reaction NBr(g) + e⁻ → N⁺(g) + Br⁻(g) + e⁻ / CCSD(T)//ωB97X-D3(BJ) (remark: not checked against measurements) / thermodynamic energy threshold E_thr at 0 K: 13.26 eV
gas-phase dissociative ionization e⁻ + Pd(allyl)(NH2) → Pd(NH2)⁺ + allyl + 2 e⁻ / CCSD(T)//ωB97X-D3(BJ) (remark: not checked against measurements; a large triples correction) / thermodynamic energy threshold E_thr at 0 K: 10.87 eV
gas-phase DEA reaction CH₂ClBr + e⁻ → CHClBr + H⁻ / PBE0-D3(BJ)//ωB97X-D3(BJ) (remark: not checked against measurements) / thermodynamic energy threshold E_thr at 0 K: 3.33 eV
the gas-phase dissociative electron attachment e⁻ + GeF(OH)3 → Ge(OH)3 + F⁻ / CCSD(T)//ωB97X-D3(BJ) (remark: not checked against measurements) / thermodynamic energy threshold E_thr at 0 K: 2.27 eV